the gas-phase reaction WF6 + SiH3NHSiH3 → W(N(SiH3)2)F5 + HF, second reactant: a molecular model of an imide bridge; surface modeled: silicon nitride by PW6B95-D3(BJ)//ωB97X-D3(BJ) (remark: not checked against measurements) → enthalpy barrier at 298 K with respect to the free reactants on the singlet potential energy surface 99.7 kJ mol⁻¹
the reaction Al(CH3CH(CH2)CH3)(iPr-amd)* → Al(CH3CH(CH2)CH3)* + iPr-amd* on Al/Co-terminated CoAl(110), iPr-amd: N,N'-diisopropylacetamidinate by optB88-vdW//rev-vdW-DF2 (remark: the same calculation in rev-vdW-DF2 missed its lab check) → activation energy (Ea) relative to the adsorbed reactant state 0.63 eV
amorphous Ga2O3, O atom (neighbours Ga at 1.84 Å (which has 4 O), Ga at 1.87 Å (4 O), Ga at 2.08 Å (5 O); 3.33 Å from the defect) at an O vacancy (charge +2; the missing O was bonded to 3 Ga; nearest metals Ga at 2.2 Å, Ga at 2.3 Å, Ga at 2.7 Å, Ga at 3.3 Å and Ga at 3.8 Å), 1 eV broadening, energy scale calibrated to ZnO's measured peak by r2SCAN with half a core hole (remark: not checked against measurements; a learned potential made the glass) → cross section at the 1st of 2 maxima in the O K-edge NEXAFS spectrum 1.31 Mb, X-ray absorption cross-section σ at the 2nd of 2 O K-edge peaks 0.97 Mb
rutile O2Sn, Mg atom occupying a Sn lattice site, charge +1, spin 3/2, about Cs symmetry, nucleus: Sn with 6 O at 2.02 to 2.08 Å, 4.26 Å from the atom with the most spin, mean of 2 alike by PBEsol on HSE06 geometries (remark: a lower, rearranged state exists; the ground state is unsure; not a gapped ground state in this method; the isotropic part lacks core polarization) → a_iso(¹¹⁹Sn) 19.1 MHz, anisotropic ¹¹⁹Sn hyperfine coupling constant b (A∥ = a + 2b) -0.15 MHz
(10-10)-cut slab of B4 (wurtzite, P63mc) AlN with 5 cationic layers and vacuum on both sides, bare by r2SCAN+rVV10 (remark: not checked against measurements) → ⟨dM–N⟩ for surface μ_3-N 1.79 angstrom, mean QTAIM charge of surface N with 3 nearest-neighbour cations -2.34 e, ⟨dM–N⟩ for surface μ_4-N 1.86 angstrom, mean QTAIM charge of surface N with 4 nearest-neighbour cations -2.43 e
amorphous indium gallium zinc oxide with an atomic ratio of In:Ga:Zn = 1:4:1, Ga atom (bonded to 4 O; 2.82 Å from the defect) at interstitial H (charge +1; as a hydroxyl; nearest metals In at 2.4 Å, Ga at 2.5 Å, Ga at 2.6 Å, Ga at 2.8 Å and Ga at 3.0 Å) by r2SCAN meta-GGA (remark: not checked against measurements; a learned potential made the glass; without the cell's charged background, about 0.2 eV higher per unit of positive charge; with the core hole its sign may differ) → Ga 1s binding energy shift in the initial-state approximation, relative to the Ga mean in the pristine film -0.29 eV, initial-state chemical shift of the Ga 1s XPS binding energy from the same atom's defect-free value 0.10 eV
TiN(001)/a-HfO2/TiN(001) MIM structure with 5.2 added oxygen atoms per nm², O atom (bonded to 2 Hf at 1.96 to 1.97 Å with an angle of 132°; 0.8 Å from the defect's centre; 2.8 Å into the amorphous HfO2 from the electrode's outer plane) at an O vacancy (2.1 Å into the amorphous HfO2 from the electrode's outer plane) in a stack by PBEsol ΔSCF on r2SCAN geometries (remark: atoms' shifts narrowly missed their lab check; one small model of the interface; the stack has a lower, rebuilt form; includes a wider rearrangement of the stack; atoms move off their sites; the shift's zero is unsure by a few tenths of an eV) → shift in the oxygen 1s core-electron binding energy from its mean between 3 and 5.5 Å from the metal in defect-free amorphous HfO2 -0.36 eV, initial-state part of the O 1s XPS chemical shift, measured from the mean line position 3–5.5 Å away from the metal in amorphous HfO2 with the defect absent -0.19 eV, final-state contribution to the O 1s core-level shift relative to the average line 3 to 5.5 Å from the metal in defect-free amorphous HfO2 -0.17 eV
gallium arsenide (GaAs) (#216), Bi_As substitutional defect at a 90° Shockley partial with Ga core, Burgers vector 1/6⟨112⟩, line along ⟨110⟩, glide plane (111), core structure: glide set, with the double-period reconstruction, one defect per 16.0 Å of line by HSE06 on r2SCAN geometries (remark: the same calculation in r2SCAN missed its lab check in Si) → binding energy to the dislocation in charge state 0 (positive = attractive) 0.58 eV
theta-Al2O3, pair made of a H interstitial and a H interstitial, in its lowest form at each charge by r2SCAN meta-GGA (remark: not checked against measurements) → relaxation volume ΔV_rel of the 0 charge state 6.2 Å^3, strain derivative of the formation energy in charge state 0 under tensile biaxial strain in the (001) plane -124 meV/%, strain derivative of the defect formation energy under uniaxial tension along [100], charge state 0 -68 meV/%
gas-phase ligand exchange Ru(CH3)Cp(CO)2 + Si2H6 → RuHCp(CO)2 + CH3SiH2SiH3 by ωB97M-V//ωB97X-D3(BJ) (remark: not checked against measurements) → ΔH of reaction at 298 K -68.7 kJ mol⁻¹, reaction Gibbs free energy (T = 100 °C, p = 1 bar) -76.1 kJ mol⁻¹, reaction Gibbs free energy (T = 200 °C, p = 1 bar) -77.9 kJ mol⁻¹, reaction Gibbs free energy (T = 300 °C, p = 1 bar) -79.7 kJ mol⁻¹, reaction Gibbs free energy (T = 400 °C, p = 1 bar) -81.4 kJ mol⁻¹
amorphous InGaZnO4 (cooled at 270 K/ps), O atom (bonded to 1 In and 2 Ga; 1.62 Å from the defect) at an O vacancy (charge +2; the missing O was bonded to 2 In and 1 Ga; nearest metals Ga at 1.9 Å, In at 2.4 Å, In at 2.6 Å, Ga at 3.5 Å and Ga at 3.5 Å) by r2SCAN meta-GGA (remark: such values missed their lab check; a learned potential made the glass) → ¹⁷O C_Q 4.21 MHz, electric-field-gradient (EFG) asymmetry η 0.70
Mo (#229), freestanding 0.63-nm-thick (100)-oriented thin film, 4 atomic layers, with 10.1 Cl atoms/nm² adsorbed in an ordered layer on the top face, 300 K, current along [001] by RPBE on rescaled r2SCAN geometries (remark: not checked against measurements; the adsorbed atoms are so close that they probably repel and overlap; for the clean film: functionals differ widely on its moments) → ballistic conductance normalised by that of the bare film for the same transport direction 0.443
Ge-terminated Si(001)-(2×1), clean apart from the reaction site, with Ge as the top atomic layer, reaction GeH2* → Ge* + H2(g) (elimination from an adsorbed fragment; the group's H leaves with one of its own H atoms) bridging the two atoms of one dimer (Ge and Ge), 2.36 nm² cell by RPBE//r2SCAN+rVV10 (remark: not checked against measurements; the surface rearranged as it relaxed) → activation energy Ea 0.95 eV, reverse activation energy from the adsorbed products 0.68 eV
the reaction AlH(Me-amd)* → Al(Me-amd)* + H* on Al-terminated RuAl(100), Me-amd: N,N'-dimethylacetamidinate by RPBE//rev-vdW-DF2 (remark: this method puts whole depositions too far uphill) → energy change of the surface reaction, each species adsorbed on its own 0.51 eV
gaseous InMe3(PH3), name: trimethyl(phosphine)indium by binary-encounter-Bethe (BEB) theory on Hartree-Fock orbitals with an ωB97M-V threshold (remark: not checked against measurements) → total ionization cross section at an incident electron energy of 10 eV 0.539 Å², total ionization cross section at an incident electron energy of 12 eV 1.45 Å², total ionization cross section at an incident electron energy of 15 eV 3.22 Å², total ionization cross section at an incident electron energy of 20 eV 7.57 Å², total ionization cross section at an incident electron energy of 30 eV 13.3 Å², total ionization cross section at an incident electron energy of 50 eV 17.8 Å²
gaseous OsO2, name: osmium dioxide by ωB97M-V without VV10//ωB97X-D3(BJ) → molecular dipole moment 1.99 D
extra H atom at an interstitial site in a stack of monoclinic HfO2(010) between Mo(110) electrodes, 1.2 Å from the electrode's outer plane at interface 1, 9.4×10¹³ per cm² by HSE06 hybrid DFT (remark: one site in one model; not checked against measurements) → formation energy at the Fermi energy of the electrode, using the H2 molecule as the chemical potential reference -0.73 eV
protonolysis reaction ZrF4(g) + HCl(g) → ZrClF3(g) + HF(g) by r2SCAN-D4//ωB97X-D3(BJ) (remark: the same calculation in ωB97M-V missed its lab check on transition metals' reaction enthalpies) → ΔH of reaction at 298 K 25.0 kJ mol⁻¹
free-standing Hf0.5Zr0.5O2 slab (parent phase: antipolar orthorhombic Pbca, orientation: (100), cation layers: 7), indexed on a 10.0 × 5.2 × 5.1 Å cell, Hf and Zr in alternate planes, bare by r2SCAN+rVV10 (remark: not checked against measurements) → mean cation–O bond length for 2-coordinate O on the higher-vacuum-level side 2.04 angstrom, average net Bader charge of O with 2 cation neighbors at the face with the higher E_vac -1.27 e, mean cation–O bond length for 3-coordinate O on the higher-vacuum-level side 2.10 angstrom, average net Bader charge of O with 3 cation neighbors at the face with the higher E_vac -1.33 e, mean cation–O bond length for 4-coordinate O on the higher-vacuum-level side 2.24 angstrom, average net Bader charge of O with 4 cation neighbors at the face with the higher E_vac -1.35 e
amorphous In-Ga oxide (In:Ga = 1:1), O atom (neighbours Ga at 1.81 Å (which has 4 O), In at 2.12 Å (5 O), In at 2.12 Å (6 O)), defect-free, quenched sample 2, rearranged to a lower form, 1 eV broadening, energy scale calibrated to ZnO's measured peak by LAK with a full core hole on r2SCAN geometries (remark: such values missed their lab check; a learned potential made the glass) → leading-edge position of the O K-edge XAS at σ_abs = 0.25 Mb 531.97 eV, normalized first moment of the O K-edge XAS spectrum over 528–548 eV 538.72 eV, position of the 1st of 4 absorption peaks at the O K edge 533.8 eV, O K-edge photoabsorption peak location (no. 2 of 4) 537.1 eV, O K-edge absorption peak energy (3rd of 4 peaks) 543.3 eV, position of the 4th of 4 absorption peaks at the O K edge 547.3 eV
aqueous wet-etch step in which two HF together break the Si-O bond of the SiO2 model Si(OH)3-OSi(OH)3, 3 further explicit waters, etchant at 1 mol/L, its parts already together, associative path by LC-ωPBE-D3(BJ)/SMD//B3LYP-D4 (remark: this method missed its lab check) → relative Gibbs energy of the pre-reactive complex (25 °C, separated reactants as zero) 24.1 kJ mol⁻¹, Gibbs free energy of the first transition state (Si-F bond formation) relative to the separated reactants at 25 °C 56.2 kJ mol⁻¹, Gibbs free energy change for forming the intermediate adduct from the separated reactants at 25 °C 36.9 kJ mol⁻¹, ΔG(separated reactants → TS2) for Si–O bond cleavage with 2 transfers of H at 25 °C 48.8 kJ mol⁻¹, relative Gibbs energy of the post-reaction complex (25 °C, separated reactants as zero) 19.7 kJ mol⁻¹
TiO2 in the rutile structure with La on 2 of the Ti sites and 1 O site left vacant in 8 formula units, lowest arrangement found, (101) film clamped to the lattice of SnO2, space group P1, the ideal rutile cell's axes by r2SCAN+rVV10 (remark: not checked against measurements; the rutile cell is probably only metastable; the rutile cell is partly reconstructed; for one orientation of the dopants; undoped rutile TiO2 comes out much too soft; includes local shifts around the defects) → mean Ti polar displacement ⟨ua⟩ 0.009 angstrom, mean polar off-centring of titanium along the b axis 0.010 angstrom, mean Ti polar displacement ⟨uc⟩ 0.068 angstrom, ionic dipole moment per unit volume from formal charges 11.8 μC cm⁻²
La-doped layered hexagonal AlN (16.7% of cation sites, layers held flat), clamped to the wurtzite phase's (0001) plane at +2% biaxial strain, one quasi-random Al40La8N48 cell by HSE06 on r2SCAN+rVV10 geometries (remark: this method missed its lab check) → calculated E_gap (counting any defect levels) 3.21 eV
gaseous ZnEt(tBu), name: (tert-butyl)(ethyl)zinc by r2SCAN-D4//ωB97X-D3(BJ) (remark: not checked against measurements) → IP_ad 7.28 eV